First-principles data

Formula & Space group & Case & Theory & Remark & Result \\
\hline
Mn-Ni-Al-Ga compound Mn$_{2}$Ni$_{10}$AlGa$_{3}$ & Amm2 & - & r2SCAN meta-GGA & - & net magnetic moment 0.64 μB per atom \\
TaOI2 & C2/m & sheet, 2 layers & rVV10 & - & cleavage energy 0.34 J/m² \\
A15 Nb$_{3}$Te & - & - & DFT (PBEsol) & - & volume 17.7 Å³ per atom \\
Ca3Au2Ga7 & C2/m & neutral Ga-on-Au antisite, 36-atom cell & HSE12s & - & density of states within about 0.4 eV of the Fermi level 0.283 states/eV per atom \\
Pd2Bi2TeSe & P21 & - & DFT-LDA & - & density of states within about 0.4 eV of the Fermi level 0.428 states/eV per atom \\
Hf-Rh-Zn compound Hf$_{5}$Rh$_{4}$Zn & P4/mmm & Zr$_\text{Hf}$ center (site 1 of 3), 1 in 20 & r2SCAN meta-GGA & - & density of states within about 0.4 eV of the Fermi level 0.712 states/eV per atom \\
Cr-Ir-Pd compound CrIr$_{2}$Pd & R-3m & (11-20) facet, 6.7 Å film & HSE06 hybrid DFT & doubtful: it includes the strain energy of another functional's geometry & surface energy 2.63 J/m² \\
Ag-Cu compound Ag$_{8}$Cu & P-1 & (001) facet, 18.3 Å film & vdW-DF3-opt1 & - & density of states within about 0.2 eV of the Fermi level 0.281 states/eV per atom \\
Cd$_{2}$ZnSe$_{3}$ (cadmium zinc selenide) & P3m1 & In$_\text{Cd}$ center (site 2 of 2), 1 in 8 & HSE06 hybrid DFT & doubtful: it includes the strain energy of another functional's geometry & substitution energy 1.17 eV \\
Ti$_{2}$RhC (titanium rhodium carbide) & R-3m & (11-20) facet, 4.4 Å film & r2SCAN meta-GGA & - & density of states within about 0.2 eV of the Fermi level 0.983 states/eV per atom \\
V-Mo compound VMo$_{4}$ & C2/m & - & PET-MAD-S 1.6 (machine-learned potential) & - & formation energy -0.09 eV per atom \\
RuPd$_{5}$GeSi$_{2}$ (110) surface & Amm2 & 3.5 Å film & DFT (PBEsol) & - & density of states within about 0.2 eV of the Fermi level 0.495 states/eV per atom \\